DFT results

Cl on O's site in amorphous Ga2O3, at an O site originally bonded to Ga at 1.86 Å, Ga at 1.94 Å, Ga at 2.05 Å, Ga at 2.08 Å, Fermi level at the conduction band minimum, against ½Cl2 and ½O2 / DD-PBE0 (remark: a learned potential made the glass; not checked against measurements; one site in one model; the ion has left its site, so it's more like an interstitial near a neutral vacancy; includes a lasting rearrangement of the glass) / energy of formation for charge state -1 2.59 eV
cyclo-CH₂CH₂CH₂CHCH₂CH₂CHCH adsorption structure on Ir(111) / RPBE//rev-vdW-DF2 (remark: the same calculation in rev-vdW-DF2 missed its lab check) / E_f (vs. CH₄(g), H₂(g)) 8.97 eV